[r²SCAN] Zn₂OSe (I4̄2d): hole effective mass (harmonic mean over directions) = 0.414 m₀